First-principles data

According to DFT-r2SCAN, Bi2InMg9 [P4/mmm] has an orbital-resolved DOS at E_F for In 5s (eV⁻¹ per In atom) of 0.035, an orbital-resolved DOS at E_F for In 5p (eV⁻¹ per In atom) of 0.67, an orbital-resolved DOS at E_F for Bi 6s (eV⁻¹ per Bi atom) of 0.019 and an orbital-resolved DOS at E_F for Bi 6p (eV⁻¹ per Bi atom) of 0.30.
According to r2SCAN+U+rVV10, Rb3CdCr2Cl9 [P-3m1] has a calculated band gap E_g of 0.00 eV.
At the r2SCAN+U level, CrTmTeO6 [P-31c] shows a Cr-site m_spin magnitude (incl. SOC, excl. 4f moments) of 2.42 μ_B.
At the DFT-r2SCAN level, Li7NpO6 [R3] shows an electron density-of-states effective mass of 23 mₑ, a conduction-band effective DOS at 300 K of 2.8e+21 cm^-3, a gap to the next-higher conduction band in the same spin channel of 0.00 eV, an energy of the opposite-spin conduction band minimum above the CBM of 0.53 eV, a hole effective mass m_h* of 19 mₑ and a density of states effective mass of holes of 18 mₑ.
At the DFT-r2SCAN level, Al3CuLa2 [P63/mmc] shows a minimum Cu–Al interatomic distance of 2.73 Å and a shortest La–La bond length of 3.05 Å.
At the r2SCAN+rVV10 level, ScTlCs2I6 [R-3] shows a Cs 5p electron count per atom (filled states) of 6.0, a centre of gravity of the occupied Cs 5p states with respect to the top of the valence band of -7.51 eV, a Tl 6s electron count per atom (filled states) of 2.0, a centre of gravity of the occupied Tl 6s states with respect to the top of the valence band of -3.81 eV, a Tl 6p electron count per atom (filled states) of 1.0 and a Sc 3d electron count per atom (filled states) of 1.6.
According to r2SCAN+U, Cs2CoP4O12 [P21/c] has a m_h* (∥ c) of 22 mₑ.
At the DFT-r2SCAN level, RhTa2Ti3 [Cmmm] shows a DOS at E_F of 1.08 per eV per atom.
At the DFT-r2SCAN level, HfTi3 [P63/mmc] shows a V_zz(Hf) of 11.3 ×10²¹ V/m², an EFG asymmetry (Hf) of 0.00, a Hf quadrupolar coupling magnitude of 922 MHz, a highest nuclear quadrupole resonance frequency of hafnium of 198 MHz, a V_zz(Ti) of 1.92 ×10²¹ V/m² and an EFG asymmetry (Ti) of 0.23.
At the DFT-r2SCAN level, Al7Ag2Sc3 [R-3m] shows an average interband ε₂ between 800 and 2500 nm of 29.
At the DFT-r2SCAN level, Ca4Pd4As3 [C2/c] shows a mean atoms-in-molecules (AIM) basin volume for Ca of 13.6 Å3, a mean atoms-in-molecules (AIM) basin volume for Pd of 23.2 Å3 and a mean atoms-in-molecules (AIM) basin volume for As of 24.8 Å3.
According to DFT-r2SCAN, MgGeP [R-3m] has an orbital-resolved DOS at E_F for Ge 4s (eV⁻¹ per Ge atom) of 0.006, an orbital-resolved DOS at E_F for Ge 4p (eV⁻¹ per Ge atom) of 0.051 and an orbital-resolved DOS at E_F for P 3p (eV⁻¹ per P atom) of 0.059.
According to DFT-r2SCAN, Sc4GaSiO [Cmcm] has a mean atoms-in-molecules (AIM) charge on Sc of 1.50 e, a mean atoms-in-molecules (AIM) charge on Ga of -2.19 e, a mean atoms-in-molecules (AIM) charge on Si of -2.28 e and a mean atoms-in-molecules (AIM) charge on O of -1.51 e.
According to DFT-r2SCAN, W2PuNaO8 [I-4] has a modulus of elasticity in shear of 29.3 GPa, a Young's modulus of 77.8 GPa, a Poisson's ratio of 0.33, a density ρ of 7.93 g/cm3, an incompressibility K of 75.3 GPa and a universal elastic anisotropy index of 1.2.
According to DFT-r2SCAN, AlVMn2 [P4/mmm] has a Mn 3d electron count per atom (filled states) of 5.7, an occupied Mn 3d band centre relative to E_F of -2.85 eV, a V 3d electron count per atom (filled states) of 3.9, an occupied V 3d band centre relative to E_F of -2.00 eV, an Al 3p electron count per atom (filled states) of 2.7 and an occupied Al 3p band centre relative to E_F of -3.53 eV.
According to DFT-r2SCAN, D88 Zr5Si3 has an average interband ε₂ between 800 and 2500 nm of 30.